Calculated properties

[PBEsol] perovskite BaTiO3 with 5 Zr for Ti in 8 formula units, one quasi-random cell, stress-free (remark: not checked against measurements): formation energy relative to 0.375 perovskite BaTiO3 + 0.625 perovskite BaZrO3 = 37.1 meV per formula unit